DFT results

compound	symmetry	theory	result
(NH4)2ZnF4	P2_1/c	r2SCAN+rVV10	nearest neighbours (N–H) 1.03 Å; nearest neighbours (H–F) 1.73 Å; nearest neighbours (Zn–F) 2.02 Å
SrPb	Cmcm	r2SCAN meta-GGA	nearest neighbours (Pb–Pb) 3.12 Å; nearest neighbours (Sr–Pb) 3.47 Å
CsY2Ag3S5	Cmcm	HSE06 hybrid DFT	computed band gap 2.59 eV
PrAlGe	I4_1md	r2SCAN meta-GGA	states at the Fermi level per eV per atom of its element (Pr 5d) 0.10; states at the Fermi level per eV per atom of its element (Al 3p) 0.027; states at the Fermi level per eV per atom of its element (Ge 4s) 0.004; states at the Fermi level per eV per atom of its element (Ge 4p) 0.026